Relaxed structures from a DFT study of interstitial H near the interface of GeO2 on Ge(111)

They can include metastable forms and reference structures, such as a clean host or a free molecule. Learned potentials proposed many of the starting structures, and made any amorphous part.

A periodic cell (Ge119H5O64, charge +1), relaxed in r2SCAN:
188
Lattice="12.0419 0 0 -2.007 10.4286 0 0.332 0.7601 27.855" pbc="T T T"
Ge 4.209 0.227 0.765
Ge 6.193 3.702 0.803
Ge 4.11 7.241 0.84
Ge 2.096 3.639 0.92
Ge 11.917 0.321 0.964
Ge -0.014 7.172 0.957
Ge 10.099 3.772 1.118
Ge 8.14 0.255 1.159
Ge 8.18 7.298 1.192
Ge 0.025 9.578 1.449
Ge 4.156 2.543 1.608
Ge 2.093 6.04 1.564
Ge 6.1 6.052 1.588
Ge 0.069 2.596 1.81
Ge 8.098 2.593 1.843
Ge 4.085 9.488 1.768
Ge 10.107 6.051 1.964
Ge 8.085 9.55 2.033
Ge 0.073 9.552 4.025
Ge 4.127 2.552 4.099
Ge 2.085 6.039 4.062
Ge 6.102 6.032 4.091
Ge 0.095 2.578 4.245
Ge 4.087 9.524 4.206
Ge 8.096 2.598 4.277
Ge 10.122 6.038 4.371
Ge 8.111 9.533 4.42
Ge 4.082 4.88 4.914
Ge 2.048 8.355 4.934
Ge 2.111 1.404 4.972
Ge 6.088 1.41 5.027
Ge 0.127 4.89 5.043
Ge 6.059 8.322 5.019
Ge 10.111 1.454 5.085
Ge 8.059 4.913 5.078
Ge 10.16 8.383 5.077
Ge 4.078 4.878 7.385
Ge 2.064 8.355 7.426
Ge 2.11 1.404 7.452
Ge 6.096 1.419 7.475
Ge 10.107 1.448 7.514
Ge 0.13 4.873 7.486
Ge 8.059 4.898 7.53
Ge 6.039 8.35 7.461
Ge 10.142 8.383 7.54
Ge 4.102 0.241 8.272
Ge 8.098 0.244 8.27
Ge 12.116 0.284 8.299
Ge 2.124 3.714 8.317
Ge 6.033 3.735 8.303
Ge 10.115 3.781 8.276
Ge 0.09 7.172 8.31
Ge 4.046 7.162 8.278
Ge 8.058 7.237 8.279
Ge 10.135 3.69 10.71
Ge 7.733 7.402 10.719
Ge 2.13 10.67 10.722
Ge 6.085 10.693 10.718
Ge 10.128 10.685 10.744
Ge 2.156 3.716 10.796
Ge 6.028 3.728 10.76
Ge 0.191 7.171 10.755
Ge 4.06 7.16 10.751
H 9.135 6.671 11.207
Ge 0.112 2.587 11.538
Ge 8.062 2.596 11.453
Ge 0.107 9.508 11.454
Ge 4.111 9.47 11.534
Ge 4.096 2.494 11.721
Ge 2.12 6.008 11.728
Ge 5.973 5.991 11.731
Ge 8.089 9.631 11.675
Ge 10.452 5.862 11.79
Ge 8.087 2.588 13.849
Ge 0.12 9.486 13.844
Ge 0.08 2.633 13.972
Ge 4.175 9.434 13.971
Ge 4.089 2.425 14.249
Ge 6.027 5.946 14.242
Ge 10.097 6.03 14.208
Ge 2.038 6.06 14.239
Ge 8.127 9.542 14.164
Ge 10.078 1.524 14.693
Ge 1.932 1.289 14.761
Ge 6.239 1.285 14.768
Ge 8.082 4.798 14.828
Ge 10.215 8.416 14.796
Ge 2.103 8.478 14.809
Ge 6.152 8.299 14.924
Ge 0.027 4.864 15.02
Ge 3.95 4.729 15.052
O 6.916 0.776 16.346
H 8.235 4.632 16.334
O 1.287 1.083 16.423
O 9.912 2.149 16.359
O 10.64 8.597 16.534
O 2.06 9.041 16.523
O 6.465 8.287 16.695
O 3.737 4.298 16.763
O 4.006 7.207 17.266
O 1.348 6.589 17.391
Ge -1.278 10.132 17.364
Ge 0.238 5.238 17.461
O 6.261 5.598 17.678
Ge 5.648 7.232 17.835
Ge 2.452 7.858 17.765
Ge 10.174 1.498 17.949
O 9.127 10.465 17.901
Ge 6.995 1.264 18.01
O 6.295 2.865 18.057
Ge 2.955 3.855 18.243
O 1.219 3.997 18.246
O 10.931 5.858 18.385
O 3.276 2.167 18.546
O -0.104 9.992 18.647
O 8.61 1.2 18.662
O 11.06 2.74 18.797
Ge 6.82 4.358 18.781
O 8.56 4.385 18.843
O 4.066 10.488 18.839
O 8.562 7.18 19.288
Ge 9.539 5.726 19.414
O 2.454 8.346 19.428
Ge 2.494 0.957 19.548
O 3.601 4.891 19.505
O 5.813 7.765 19.481
Ge 3.112 9.822 20.121
Ge 7.36 7.937 20.313
O 7.689 9.64 20.343
Ge 11.792 2.558 20.386
O 6.22 4.414 20.424
O 1.14 1.517 20.473
O 1.775 10.84 20.59
Ge 4.554 4.622 20.939
O 0.293 4.069 21.039
O 9.93 5.528 21.089
O 10.454 1.898 21.297
O 4.086 9.534 21.522
O 0.409 6.763 21.679
Ge 7.908 10.718 21.692
O 3.965 3.256 21.858
Ge -0.584 5.312 21.922
O 4.552 6.044 21.937
O 7.248 7.159 21.879
O 0.219 9.55 22.575
O 9.246 9.999 22.566
O 6.411 10.807 22.571
Ge 5.894 6.669 22.873
Ge 0.795 7.929 22.906
Ge 3.892 9.028 23.185
O 2.493 7.982 23.273
O 2.066 1.851 23.385
H 11.201 4.954 23.361
H 8.568 0.692 23.475
Ge 3.377 3.001 23.479
O 5.243 8.052 23.709
Ge 0.032 10.626 23.947
O 6.386 5.428 24.041
O 2.766 4.495 24.164
O -0.125 7.475 24.329
Ge 9.158 9.815 24.279
O 3.961 10.365 24.316
O 8.714 8.159 24.522
O 4.625 2.429 24.579
O -1.353 10.288 24.932
O 7.967 10.919 24.927
O 1.284 10.344 25.139
Ge 4.784 0.808 25.257
O 9.936 3.136 25.734
Ge 2.922 5.089 25.796
Ge 6.173 5.49 25.786
Ge 0.415 6.785 25.819
O -0.137 5.128 25.908
O 9.227 5.81 25.858
O 2.148 6.649 25.94
Ge 8.482 7.367 26.039
Ge 10.106 1.505 26.34
O 4.52 5.532 26.299
O 6.786 7.042 26.326
Ge 10.335 4.635 26.556
O 5.19 0.934 26.938
O 6.85 4.279 26.877
O 2.349 3.98 27.02
O -0.166 7.808 27.091
O 8.698 1.01 27.246
O 11.653 1.367 27.152
H 4.426 8.162 27.18
O 8.935 8.432 27.332

A periodic cell (Ge119H5O64, charge +1), relaxed in r2SCAN:
188
Lattice="12.0419 0 0 -2.007 10.4286 0 0.332 0.7601 27.855" pbc="T T T"
Ge 4.216 0.206 0.772
Ge 6.192 3.678 0.798
Ge 4.11 7.219 0.84
Ge 2.099 3.616 0.925
Ge 11.922 0.298 0.968
Ge -0.01 7.151 0.96
Ge 8.144 0.219 1.15
Ge 10.108 3.751 1.12
Ge 8.184 7.274 1.197
Ge 0.032 9.556 1.455
Ge 4.159 2.521 1.613
Ge 2.096 6.017 1.566
Ge 6.102 6.031 1.586
Ge 0.074 2.573 1.816
Ge 8.104 2.559 1.815
Ge 4.091 9.46 1.779
Ge 10.111 6.03 1.971
Ge 8.09 9.526 2.035
Ge 0.086 9.529 4.034
Ge 4.132 2.526 4.104
Ge 2.089 6.019 4.065
Ge 6.087 6.013 4.092
Ge 8.104 2.541 4.247
Ge 4.101 9.489 4.221
Ge 0.104 2.554 4.25
Ge 10.143 6.02 4.379
Ge 8.12 9.513 4.421
Ge 4.08 4.852 4.924
Ge 2.118 1.382 4.986
Ge 6.092 1.38 5.032
Ge 8.065 4.871 5
Ge 2.057 8.329 4.951
Ge 6.084 8.297 5.046
Ge 10.124 1.43 5.093
Ge 0.139 4.864 5.053
Ge 10.164 8.369 5.083
Ge 8.065 4.493 7.398
Ge 4.074 4.877 7.393
Ge 2.072 8.321 7.441
Ge 2.131 1.411 7.468
Ge 6.076 1.372 7.482
Ge 10.136 1.389 7.523
Ge 0.135 4.864 7.492
Ge 6.023 8.364 7.496
Ge 10.216 8.41 7.542
H 8.124 6.018 8.039
Ge 0.116 0.29 8.339
Ge 8.096 0.251 8.305
Ge 2.127 3.718 8.345
Ge 5.971 3.664 8.35
Ge 10.177 3.695 8.324
Ge 4.054 7.146 8.324
Ge 2.086 10.634 8.297
Ge 0.112 7.151 8.358
Ge 8.098 7.598 8.528
Ge 2.132 10.673 10.747
Ge 12.125 0.294 10.789
Ge 2.139 3.734 10.824
Ge 6.038 3.728 10.81
Ge 10.097 3.78 10.759
Ge 0.106 7.173 10.8
Ge 4.068 7.152 10.792
Ge 6.113 10.665 10.755
Ge 8.073 7.246 10.966
Ge 8.074 2.579 11.466
Ge 0.101 9.525 11.46
Ge 4.116 9.47 11.55
Ge 0.072 2.64 11.551
Ge 4.083 2.505 11.736
Ge 2.082 6.033 11.738
Ge 6.029 6.018 11.73
Ge 10.117 6.078 11.658
Ge 8.112 9.592 11.712
Ge 8.077 2.611 13.865
Ge 0.098 9.496 13.851
Ge 0.065 2.659 13.982
Ge 4.166 9.44 13.986
Ge 10.065 6.055 14.126
Ge 6.018 5.949 14.243
Ge 2.022 6.072 14.245
Ge 8.124 9.572 14.197
Ge 4.076 2.435 14.265
Ge 10.065 1.549 14.711
Ge 1.915 1.3 14.763
Ge 6.232 1.295 14.772
Ge 8.082 4.828 14.836
Ge 10.195 8.412 14.807
Ge 2.085 8.49 14.813
Ge 6.15 8.306 14.928
Ge -0.015 4.904 14.985
Ge 3.936 4.744 15.059
O 6.907 0.777 16.349
H 8.248 4.648 16.339
O 1.272 1.086 16.425
O 9.909 2.173 16.379
O 10.642 8.593 16.541
O 2.041 9.044 16.53
O 6.456 8.292 16.701
O 3.742 4.307 16.774
O 3.994 7.216 17.269
Ge 0.21 5.249 17.431
O 1.348 6.579 17.404
Ge -1.287 10.131 17.365
O 6.251 5.602 17.679
Ge 5.637 7.236 17.836
Ge 2.438 7.86 17.768
O 9.117 10.464 17.9
Ge 6.986 1.264 18.012
Ge 10.165 1.498 17.959
O 6.287 2.864 18.055
Ge 2.922 3.865 18.234
O 1.185 3.985 18.195
O 10.918 5.857 18.385
O 3.255 2.18 18.553
O 8.6 1.193 18.668
O -0.115 9.998 18.652
O 11.038 2.731 18.828
Ge 6.803 4.359 18.779
O 4.059 10.489 18.846
O 8.543 4.383 18.858
O 8.552 7.18 19.288
Ge 9.528 5.725 19.413
O 2.441 8.349 19.433
O 3.545 4.894 19.516
O 5.8 7.762 19.485
Ge 2.482 0.963 19.551
Ge 3.099 9.824 20.123
Ge 7.348 7.933 20.312
O 7.676 9.637 20.345
Ge 11.781 2.549 20.407
O 6.186 4.417 20.416
O 1.132 1.512 20.49
O 1.766 10.847 20.59
Ge 4.522 4.623 20.932
O 0.288 4.064 21.047
O 9.926 5.534 21.088
O 10.456 1.888 21.339
O 4.069 9.532 21.528
O 0.412 6.758 21.684
Ge 7.902 10.704 21.701
O 3.953 3.253 21.861
Ge -0.59 5.312 21.92
O 4.531 6.038 21.941
O 7.236 7.15 21.878
O 0.227 9.545 22.584
O 9.239 9.963 22.561
O 6.405 10.784 22.582
Ge 5.881 6.659 22.868
Ge 0.798 7.921 22.911
Ge 3.888 9.022 23.189
O 2.491 7.974 23.295
O 2.062 1.844 23.4
H 11.19 4.958 23.36
H 8.561 0.674 23.484
Ge 3.374 2.994 23.483
O 5.238 8.044 23.711
O 6.373 5.419 24.041
Ge 0.034 10.617 23.957
O 2.764 4.487 24.171
O -0.125 7.468 24.335
Ge 9.162 9.789 24.274
O 3.959 10.357 24.325
O 8.72 8.134 24.528
O 4.622 2.422 24.586
O -1.354 10.269 24.933
O 7.974 10.898 24.923
O 1.28 10.342 25.157
Ge 4.784 0.802 25.263
O 9.931 3.111 25.748
Ge 2.921 5.075 25.804
Ge 6.166 5.477 25.784
Ge 0.412 6.769 25.82
O -0.138 5.109 25.9
O 9.222 5.784 25.871
O 2.144 6.634 25.959
Ge 8.482 7.345 26.044
Ge 10.111 1.476 26.34
O 4.517 5.521 26.311
O 6.786 7.024 26.335
Ge 10.34 4.613 26.558
O 5.195 0.926 26.946
O 6.842 4.26 26.873
O 2.35 3.962 27.026
O -0.176 7.78 27.1
O 8.706 0.959 27.239
O 11.656 1.347 27.158
H 4.427 8.146 27.181
O 8.938 8.408 27.339

A periodic cell (Ge119H5O64, net moment 1 μB), relaxed in r2SCAN:
188
Lattice="12.0419 0 0 -2.007 10.4286 0 0.332 0.7601 27.855" pbc="T T T"
Ge 4.193 0.23 0.757
Ge 6.181 3.695 0.808
Ge 4.096 7.232 0.848
Ge 2.083 3.632 0.928
Ge 11.909 0.311 0.977
Ge -0.025 7.167 0.964
Ge 10.09 3.761 1.128
Ge 8.126 0.246 1.159
Ge 8.168 7.288 1.201
Ge 0.019 9.572 1.46
Ge 4.143 2.539 1.619
Ge 2.079 6.032 1.577
Ge 6.088 6.044 1.602
Ge 0.06 2.586 1.826
Ge 8.087 2.582 1.85
Ge 4.063 9.488 1.755
Ge 10.097 6.042 1.973
Ge 8.072 9.541 2.041
Ge 0.063 9.546 4.033
Ge 4.112 2.551 4.112
Ge 2.069 6.037 4.075
Ge 6.084 6.028 4.104
Ge 4.058 9.536 4.186
Ge 0.084 2.571 4.263
Ge 8.085 2.596 4.285
Ge 10.117 6.031 4.38
Ge 8.094 9.528 4.429
Ge 4.066 4.879 4.929
Ge 2.039 8.351 4.949
Ge 2.1 1.395 4.99
Ge 6.075 1.413 5.04
Ge 6.021 8.335 4.989
Ge 10.099 1.446 5.101
Ge 0.118 4.882 5.068
Ge 8.049 4.914 5.085
Ge 10.148 8.377 5.08
Ge 4.064 4.882 7.401
Ge 2.061 8.349 7.445
Ge 5.832 8.457 7.406
Ge 2.104 1.391 7.474
Ge 6.064 1.446 7.491
Ge 10.121 1.392 7.531
Ge 8.086 4.804 7.53
Ge 0.116 4.856 7.512
Ge 10.23 8.365 7.537
H 7.179 7.752 7.945
Ge 4.101 0.232 8.289
Ge 12.123 0.246 8.323
Ge 8.061 0.283 8.289
Ge 2.116 3.704 8.331
Ge 6.015 3.747 8.33
Ge 10.127 3.709 8.303
Ge 4.001 7.145 8.313
Ge 0.123 7.154 8.341
Ge 8.618 6.893 8.604
Ge 10.108 3.768 10.743
Ge 6.109 10.644 10.737
Ge 2.127 10.659 10.739
Ge 2.137 3.716 10.812
Ge 6.036 3.712 10.789
Ge 0.094 7.146 10.791
Ge 4.076 7.136 10.781
Ge 10.12 10.698 10.77
Ge 8.107 7.174 10.962
Ge 8.081 2.563 11.445
Ge 0.098 9.499 11.448
Ge 0.071 2.615 11.537
Ge 4.113 9.454 11.542
Ge 4.086 2.491 11.721
Ge 2.083 6.018 11.721
Ge 6.04 5.991 11.722
Ge 10.132 6.038 11.713
Ge 8.117 9.543 11.651
Ge 8.084 2.588 13.845
Ge 0.1 9.469 13.842
Ge 0.073 2.631 13.972
Ge 4.169 9.417 13.983
Ge 8.134 9.538 14.141
Ge 4.081 2.417 14.248
Ge 6.023 5.926 14.232
Ge 2.033 6.043 14.231
Ge 10.088 6.017 14.171
Ge 10.071 1.514 14.684
Ge 1.924 1.277 14.751
Ge 6.237 1.277 14.756
Ge 8.084 4.796 14.84
Ge 10.199 8.386 14.808
Ge 2.085 8.459 14.806
Ge 6.166 8.286 14.908
Ge 0.007 4.871 15.003
Ge 3.95 4.723 15.052
O 6.897 0.763 16.346
H 8.216 4.592 16.343
O 1.296 1.077 16.426
O 9.911 2.13 16.36
O 10.635 8.587 16.548
O 1.989 8.988 16.534
O 6.5 8.289 16.683
O 3.756 4.313 16.779
O 4.027 7.259 17.252
Ge 0.234 5.207 17.447
Ge -1.268 10.126 17.362
O 1.434 6.481 17.503
O 6.263 5.611 17.688
Ge 5.666 7.253 17.822
Ge 2.454 7.836 17.775
Ge 10.172 1.485 17.947
O 9.149 10.468 17.936
Ge 6.995 1.266 18
O 6.31 2.872 18.043
O 1.191 3.913 18.2
Ge 2.933 3.856 18.229
O 10.948 5.842 18.405
O 3.3 2.179 18.568
O -0.092 9.992 18.648
O 8.607 1.179 18.66
O 11.017 2.742 18.817
Ge 6.813 4.363 18.78
O 4.058 10.509 18.849
O 8.552 4.389 18.876
O 8.581 7.189 19.298
Ge 9.548 5.726 19.421
O 2.466 8.344 19.436
Ge 2.501 0.96 19.542
O 3.543 4.901 19.509
O 5.826 7.78 19.475
Ge 3.11 9.826 20.122
Ge 7.367 7.94 20.313
Ge 11.793 2.556 20.379
O 6.185 4.408 20.414
O 7.696 9.642 20.357
O 1.14 1.515 20.465
O 1.768 10.834 20.599
Ge 4.52 4.628 20.922
O 0.301 4.069 21.025
O 9.938 5.536 21.1
O 10.478 1.898 21.33
O 4.086 9.543 21.525
O 0.426 6.757 21.683
Ge 7.92 10.719 21.704
O 3.936 3.262 21.849
Ge -0.571 5.307 21.917
O 4.537 6.043 21.933
O 7.242 7.148 21.873
O 0.21 9.543 22.574
O 9.249 9.983 22.578
O 6.421 10.811 22.583
Ge 5.885 6.66 22.865
Ge 0.798 7.926 22.909
Ge 3.895 9.031 23.184
O 2.494 7.989 23.28
O 2.049 1.846 23.385
H 11.225 4.942 23.358
H 8.582 0.684 23.491
Ge 3.359 3 23.47
O 5.244 8.049 23.702
Ge 0.025 10.62 23.944
O 6.373 5.42 24.036
O 2.744 4.487 24.166
O -0.127 7.472 24.329
Ge 9.16 9.802 24.291
O 3.967 10.363 24.321
O 8.719 8.145 24.531
O 4.619 2.426 24.555
O -1.351 10.279 24.94
O 7.968 10.906 24.935
O 1.286 10.341 25.125
Ge 4.782 0.812 25.247
O 9.938 3.125 25.735
Ge 2.907 5.08 25.799
Ge 6.162 5.481 25.782
Ge 0.404 6.782 25.823
O -0.149 5.125 25.906
O 9.213 5.793 25.867
O 2.137 6.643 25.939
Ge 8.473 7.353 26.047
Ge 10.105 1.496 26.348
O 4.507 5.525 26.287
O 6.773 7.036 26.316
Ge 10.329 4.623 26.567
O 5.176 0.959 26.926
O 6.835 4.273 26.877
O 2.338 3.973 27.023
O -0.175 7.805 27.092
O 8.692 1.004 27.243
O 11.65 1.356 27.159
H 4.414 8.142 27.186
O 8.922 8.42 27.338

A periodic cell (Ge119H5O64, charge -1), relaxed in r2SCAN:
188
Lattice="12.0419 0 0 -2.007 10.4286 0 0.332 0.7601 27.855" pbc="T T T"
Ge 4.217 0.214 0.789
Ge 6.19 3.688 0.803
Ge 2.103 3.623 0.938
Ge 4.111 7.225 0.865
Ge 11.93 0.301 0.988
Ge -0.012 7.155 0.975
Ge 10.107 3.746 1.136
Ge 8.145 0.235 1.177
Ge 8.178 7.281 1.209
Ge 0.039 9.561 1.48
Ge 4.163 2.53 1.634
Ge 2.094 6.023 1.595
Ge 6.1 6.033 1.62
Ge 0.082 2.577 1.835
Ge 4.093 9.471 1.8
Ge 8.092 2.576 1.851
Ge 10.107 6.028 1.976
Ge 8.093 9.535 2.061
Ge 4.122 2.531 4.125
Ge 2.089 6.026 4.095
Ge 6.105 6.018 4.123
Ge 0.095 9.564 4.051
Ge 4.105 9.508 4.243
Ge 0.13 2.557 4.268
Ge 8.095 2.584 4.286
Ge 10.126 6.016 4.382
Ge 8.124 9.518 4.452
Ge 4.087 4.86 4.944
Ge 2.058 8.345 4.965
Ge 2.13 1.391 5.066
Ge 6.088 1.398 5.057
Ge 10.124 1.456 5.082
Ge 0.129 4.871 5.072
Ge 8.06 4.894 5.102
Ge 6.076 8.304 5.074
Ge 10.19 8.365 5.071
Ge 4.064 4.858 7.418
Ge 6.05 1.372 7.508
Ge 10.039 1.508 7.5
Ge 0.16 4.852 7.519
Ge 6.092 8.33 7.526
Ge 10.179 8.258 7.515
Ge 2.095 8.366 7.459
Ge 1.873 1.265 7.554
Ge 8.037 4.886 7.553
Ge 8.078 0.246 8.284
Ge 4.013 0.26 8.253
Ge 2.131 3.622 8.295
Ge 6.024 3.697 8.306
Ge 10.108 3.807 8.282
Ge 0.145 7.151 8.318
Ge 4.072 7.154 8.282
Ge 8.094 7.192 8.361
Ge 9.613 10.403 8.508
H 8.262 9.599 9.001
Ge 10.1 3.771 10.725
Ge 2.132 10.665 10.707
Ge 6.12 10.659 10.738
Ge 2.142 3.733 10.776
Ge 6.026 3.721 10.77
Ge 4.082 7.149 10.758
Ge 0.092 7.164 10.768
Ge 8.075 7.213 10.85
Ge 10.115 10.716 10.857
Ge 8.067 2.576 11.438
Ge 0.112 9.515 11.443
Ge 0.081 2.649 11.53
Ge 4.116 9.468 11.525
Ge 10.098 6.063 11.627
Ge 4.077 2.496 11.701
Ge 2.085 6.034 11.687
Ge 6.049 6.009 11.695
Ge 8.107 9.543 11.69
Ge 8.08 2.604 13.84
Ge 0.097 9.479 13.835
Ge 0.064 2.653 13.962
Ge 4.16 9.424 13.97
Ge 10.063 6.053 14.095
Ge 4.076 2.424 14.23
Ge 6.019 5.944 14.21
Ge 2.037 6.056 14.198
Ge 8.109 9.543 14.165
Ge 1.917 1.291 14.74
Ge 6.231 1.284 14.742
Ge 10.065 1.525 14.681
Ge 8.082 4.821 14.818
Ge 10.184 8.405 14.793
Ge 2.077 8.468 14.804
Ge -0.011 4.911 14.949
Ge 6.149 8.298 14.922
Ge 3.946 4.73 15.035
O 6.885 0.754 16.336
H 8.243 4.646 16.324
O 1.287 1.074 16.418
O 9.915 2.144 16.362
O 10.635 8.578 16.54
O 1.97 8.98 16.542
O 6.473 8.294 16.703
O 3.753 4.336 16.773
O 4.006 7.248 17.273
Ge -1.272 10.12 17.347
Ge 0.21 5.221 17.403
O 1.419 6.473 17.586
O 6.253 5.613 17.694
Ge 5.647 7.251 17.832
Ge 2.437 7.838 17.787
Ge 10.169 1.48 17.939
O 9.149 10.466 17.937
Ge 6.993 1.26 17.985
O 6.307 2.866 18.024
O 1.159 3.898 18.129
Ge 2.9 3.866 18.201
O 10.911 5.825 18.367
O 3.278 2.19 18.55
O 8.603 1.166 18.649
O -0.1 9.992 18.642
O 10.994 2.735 18.832
Ge 6.795 4.355 18.774
O 8.531 4.379 18.897
O 4.057 10.515 18.853
O 8.571 7.189 19.294
Ge 9.534 5.722 19.408
O 2.46 8.357 19.447
Ge 2.49 0.967 19.526
O 3.49 4.887 19.515
O 5.812 7.774 19.488
Ge 3.101 9.841 20.122
Ge 7.358 7.931 20.314
Ge 11.781 2.548 20.384
O 6.149 4.386 20.401
O 7.689 9.634 20.372
O 1.133 1.514 20.462
O 1.76 10.855 20.587
Ge 4.487 4.615 20.913
O 0.294 4.065 21.019
O 9.94 5.545 21.086
O 10.478 1.888 21.352
O 4.072 9.572 21.534
O 0.43 6.753 21.683
Ge 7.923 10.706 21.721
O 3.933 3.251 21.859
Ge -0.574 5.308 21.909
O 4.52 6.035 21.919
O 7.236 7.122 21.867
O 0.226 9.539 22.579
O 9.256 9.972 22.588
O 6.428 10.8 22.606
Ge 5.872 6.642 22.854
Ge 0.805 7.918 22.913
Ge 3.897 9.031 23.185
H 11.214 4.942 23.348
O 2.502 7.978 23.274
O 2.057 1.836 23.399
H 8.598 0.655 23.518
Ge 3.368 2.989 23.484
O 5.248 8.043 23.683
O 6.355 5.401 24.024
Ge 0.039 10.61 23.955
O 2.754 4.478 24.171
O -0.123 7.467 24.33
Ge 9.172 9.788 24.303
O 3.974 10.35 24.336
O 8.746 8.127 24.534
O 4.627 2.409 24.567
O -1.338 10.267 24.947
O 7.979 10.89 24.948
O 1.299 10.327 25.135
Ge 4.794 0.798 25.271
O 9.951 3.108 25.741
Ge 2.912 5.079 25.805
Ge 6.165 5.474 25.775
Ge 0.404 6.773 25.828
O -0.147 5.115 25.892
O 9.22 5.776 25.872
O 2.138 6.64 25.925
Ge 8.485 7.338 26.052
O 4.511 5.539 26.278
O 6.78 7.032 26.29
Ge 10.116 1.481 26.365
Ge 10.34 4.607 26.577
O 5.193 0.936 26.947
O 6.836 4.265 26.863
O 2.347 3.972 27.026
O -0.17 7.794 27.098
O 11.664 1.339 27.165
H 4.428 8.145 27.204
O 8.702 0.987 27.256
O 8.924 8.412 27.338

A periodic cell (Ge119H5O64, charge +1), relaxed in HSE06:
188
Lattice="12.0419 0 0 -2.007 10.4286 0 0.332 0.7601 27.855" pbc="T T T"
Ge 4.213 0.216 0.772
Ge 6.194 3.682 0.803
Ge 4.115 7.221 0.846
Ge 2.103 3.626 0.937
Ge 11.925 0.304 0.966
Ge -0.001 7.159 0.967
Ge 10.109 3.751 1.115
Ge 8.146 0.235 1.151
Ge 8.187 7.272 1.201
Ge 0.037 9.567 1.452
Ge 4.163 2.528 1.625
Ge 2.101 6.025 1.583
Ge 6.105 6.031 1.592
Ge 0.076 2.578 1.818
Ge 8.106 2.57 1.831
Ge 4.09 9.472 1.765
Ge 10.119 6.029 1.965
Ge 8.091 9.532 2.03
Ge 0.102 9.547 4.015
Ge 4.136 2.537 4.113
Ge 2.094 6.026 4.075
Ge 6.105 6.013 4.088
Ge 4.088 9.516 4.202
Ge 0.106 2.561 4.251
Ge 8.105 2.566 4.259
Ge 10.139 6.019 4.369
Ge 8.122 9.521 4.417
Ge 4.091 4.864 4.925
Ge 2.061 8.34 4.949
Ge 2.12 1.389 4.985
Ge 6.099 1.397 5.04
Ge 8.069 4.881 5.04
Ge 6.063 8.312 4.998
Ge 10.187 8.379 5.037
Ge 10.122 1.44 5.088
Ge 0.139 4.872 5.051
Ge 4.084 4.858 7.392
Ge 2.086 8.342 7.443
Ge 6.019 8.354 7.44
Ge 2.121 1.389 7.465
Ge 6.111 1.404 7.492
Ge 10.123 1.436 7.517
Ge 8.075 4.814 7.484
Ge 0.139 4.859 7.491
Ge 10.224 8.398 7.49
Ge 8.109 7.208 7.943
Ge 4.114 0.229 8.286
Ge 8.123 0.233 8.287
Ge 12.123 0.277 8.319
Ge 2.13 3.701 8.33
Ge 6.035 3.721 8.326
Ge 10.133 3.762 8.299
Ge 4.062 7.134 8.299
Ge 0.117 7.153 8.331
H 7.996 7.236 9.613
Ge 10.103 3.754 10.736
Ge 6.112 10.645 10.735
Ge 2.136 10.664 10.734
Ge 2.144 3.717 10.806
Ge 6.041 3.706 10.79
Ge 4.073 7.145 10.773
Ge 0.11 7.165 10.778
Ge 10.129 10.701 10.771
Ge 8.071 7.199 11.281
Ge 0.11 9.509 11.449
Ge 0.078 2.622 11.534
Ge 8.08 2.562 11.454
Ge 4.119 9.458 11.537
Ge 4.087 2.492 11.726
Ge 2.084 6.019 11.716
Ge 10.168 6.023 11.697
Ge 8.114 9.614 11.727
Ge 5.975 5.962 11.786
Ge 0.105 9.477 13.84
Ge 8.079 2.594 13.855
Ge 0.075 2.647 13.968
Ge 4.173 9.432 13.969
Ge 4.077 2.419 14.25
Ge 10.084 6.032 14.158
Ge 2.029 6.064 14.225
Ge 8.126 9.565 14.208
Ge 6.005 5.922 14.285
Ge 10.074 1.548 14.709
Ge 1.919 1.281 14.751
Ge 6.231 1.285 14.765
Ge 8.087 4.806 14.842
Ge 10.201 8.4 14.805
Ge 2.099 8.48 14.803
Ge 6.143 8.294 14.93
Ge 0.009 4.886 14.996
Ge 3.924 4.721 15.066
H 8.247 4.621 16.345
O 6.873 0.783 16.351
O 1.281 1.057 16.405
O 9.934 2.171 16.37
O 10.631 8.594 16.533
O 2.097 9.047 16.509
O 6.413 8.284 16.7
O 3.693 4.29 16.77
O 3.975 7.173 17.314
Ge 0.214 5.28 17.43
O 1.281 6.658 17.39
Ge -1.297 10.126 17.357
O 6.25 5.604 17.702
Ge 5.623 7.228 17.847
Ge 2.436 7.873 17.765
Ge 10.168 1.498 17.95
O 9.108 10.464 17.871
Ge 6.982 1.271 18.008
O 6.303 2.873 18.051
Ge 2.909 3.86 18.248
O 1.184 4.051 18.227
O 10.877 5.846 18.331
O 3.2 2.173 18.547
O 8.599 1.202 18.636
O -0.147 10.005 18.655
O 11.051 2.703 18.836
Ge 6.805 4.357 18.791
O 8.536 4.412 18.878
O 4.062 10.528 18.878
O 8.562 7.211 19.297
Ge 9.526 5.754 19.405
O 2.442 8.382 19.418
O 3.56 4.86 19.529
O 5.811 7.771 19.481
Ge 2.455 0.957 19.558
Ge 3.092 9.845 20.128
Ge 7.349 7.948 20.314
Ge 11.767 2.544 20.425
O 6.183 4.384 20.418
O 7.646 9.651 20.371
O 1.117 1.514 20.498
O 1.749 10.852 20.579
Ge 4.529 4.599 20.945
O 0.264 4.054 21.068
O 9.944 5.568 21.069
O 10.441 1.891 21.347
O 4.042 9.558 21.54
O 0.42 6.752 21.696
Ge 7.875 10.719 21.719
O 3.956 3.244 21.876
Ge -0.595 5.321 21.922
O 4.553 6.012 21.946
O 7.231 7.14 21.86
O 0.224 9.536 22.592
O 9.201 9.968 22.574
O 6.389 10.83 22.605
Ge 5.893 6.65 22.864
Ge 0.803 7.919 22.914
Ge 3.89 9.019 23.189
O 2.494 7.979 23.28
O 2.066 1.835 23.403
H 11.163 4.974 23.36
H 8.556 0.692 23.511
Ge 3.374 2.979 23.489
O 5.246 8.042 23.678
O 6.386 5.429 24.047
Ge 0.03 10.614 23.954
O 2.765 4.459 24.191
O -0.107 7.466 24.338
Ge 9.153 9.791 24.283
O 3.954 10.326 24.349
O 8.73 8.138 24.546
O 4.629 2.395 24.564
O -1.361 10.276 24.917
O 7.972 10.893 24.941
O 1.279 10.343 25.142
Ge 4.782 0.791 25.263
O 9.961 3.115 25.741
Ge 2.923 5.073 25.807
Ge 6.171 5.476 25.786
Ge 0.424 6.779 25.824
O -0.141 5.132 25.912
O 9.214 5.78 25.887
O 2.15 6.627 25.944
Ge 8.48 7.339 26.048
Ge 10.119 1.486 26.34
O 4.52 5.517 26.287
O 6.789 7.019 26.331
Ge 10.345 4.617 26.552
O 5.163 0.938 26.944
O 6.829 4.266 26.881
O 2.357 3.982 27.042
O -0.136 7.794 27.104
O 8.714 1.005 27.247
O 11.654 1.339 27.162
H 4.426 8.137 27.185
O 8.941 8.385 27.347
